With HSE06 hybrid DFT, we obtain for NO2SrTa [I4cm] a computed largest energy gap near the Fermi level of 2.815 eV and a computed E_gap (HOMO-LUMO) of 2.815 eV. Experimentally, NO2SrTa (I4/mcm) has an optical gap of 2.1 eV (powder, diffuse reflectance onset).

With r2SCAN+rVV10, we obtain for a (010)-oriented InMoO4 surface [Cmmm] (d_slab = 10.2 Å) a total magnetic moment per atom of 0.17 μB per atom.

Calculations on a (001)-oriented Al4CoGe2Y2 surface [I4/mmm] (d_slab = 9.7 Å) with vdW-DF-C09 (remark: doubtful: it includes the strain energy of another functional's geometry) yield a surface energy σ of 1.31 J/m2.

Calculations on the (001) surface of Mg2GaAl2 [P2/m] (20.7 Å film) with DFT (PBEsol) yield a surface energy σ of 1.03 J/m2.

With DFT-LDA, we obtain for the (11-20) surface of Y4N3 [R-3m] (8.6 Å film) an electron work function of 2.96 eV.

Calculations on a (010)-oriented CrRh2 surface [Cmcm] (d_slab = 13.7 Å) with r2SCAN+rVV10 yield an electron work function of 5.07 eV.

Calculations on Hf2S5SeSn [Cm] with DFT-LDA yield a computed E_g (direct) of 0.865 eV.

Calculations on a Si dopant on a C site (Si_C) in CGaTi2 [R3m] (site fraction 1/7) with r2SCAN+SOC yield a substitutional energy of 3.37 eV.

Calculations on neutral Cd on the Mg site (Cd_Mg) (site 2 of 3) in Cd3Mg3S5Se [Pm] (24-atom supercell, elemental reference states) with DFT-LDA (remark: doubtful: it includes the strain energy of another functional's geometry) yield a formation energy E_f of 1.50 eV.

Calculations on a (100)-oriented ordered W0.5Mo0.5 surface [P4/nmm] (d_slab = 8.9 Å) with r2SCAN meta-GGA yield an electron work function of 4.76 eV.

With HISS, we obtain for a (100) film of ZrNb2C2 (about 10 Å thick (on the ordered crystal's own axes), with B for the outermost C) a near-Fermi-level density of states (DOS, window half-width ≈ 0.2 eV) of 0.306 states/eV per atom.

With TM, we obtain for a Sn dopant on an In site (Sn_In) in InIr2Sc [Fm-3m] (site fraction 1/8) (remark: doubtful: it includes the strain energy of another functional's geometry) a substitutional energy of -0.12 eV.